Calculated properties

BN [P-6m2, hexagonal], ultrathin sheet, 3 layers
functional: rev-vdW-DF2
electron affinity: 1.54 eV
lab value: BN (cubic, F-43m): electron affinity = -0.3 eV

(10-10) CrPtTe2 surface [P-3m1, trigonal], 10.9 Å film
functional: PBEsol
remark: doubtful: the cells may differ in a second way, such as a distortion that only some of them made, so their differences needn't come from the stated change
magnetic moment: 0.90 μB/atom

fluorite-type LuH2 [Fm-3m, cubic], neutral missing H atom, 24-atom cell, Lu-rich
functional: PET-OMat-S (machine-learned potential)
formation energy: 0.21 eV

(110) V2HfSi surface [Fm-3m, cubic], 8.6 Å film
functional: PBEsol
remark: doubtful
mean distance to the nearest neighbour: 2.536 Å
distance between the film's outermost nuclei: 8.141 Å
shortest distance between two atoms: 2.414 Å